Computed values

| formula | space group | functional | remark | result |
|---|---|---|---|---|
| rhombohedral Bi₆Pb₃Sr₃Te₁₆ | R3̄m | r²SCAN+rVV10 | - | enthalpy of formation -0.6 eV per atom |
| AlSb | - | HSE06 with spin-orbit coupling | - | difference between the direct and fundamental band gaps (HSE06+SOC) 0.56 eV; spin–orbit lowering of the HSE06 gap Eg 0.23 eV |
| monoclinic HgCuSiPS₂ (201̄) | C2/m | r²SCAN | - | surface formation energy 0.1 J m⁻² |
| orthorhombic ZnCd₂Se₃ | Imm2 | r²SCAN+rVV10 | - | enthalpy of formation -0.8 eV per atom |
| rutile ZnF2 | P42/mnm | HSE06 | - | magnetization M 0.0 μB/atom |
| tetragonal Rh₄FeMn₂Sb | I4₁/amd | r²SCAN | - | compression modulus 191 GPa |
| CsCl-type RuHf | - | r²SCAN | - | G-modulus 109 GPa; E 278 GPa |
| cubic Ga₃Sc₂Lu₃O₁₂ | Ia3̄d | r²SCAN | without LO-TO splitting | ω_max(Γ) 749 cm^-1 |